Calculated properties

1. tetragonal Co2NbPt (space group P4/mmm, No. 123), on the lattice of VCo2Pt: r2SCAN longitudinal sound velocity vl (polycrystalline) 6.352 km s⁻¹, transverse wave speed cT in a polycrystalline solid 3.526 km s⁻¹, Debye temperature (elastic) 504.8 K
2. tetragonal CrRh2Sn (space group I4/mmm, No. 139): LDA net spin moment 0.00 μ_B/atom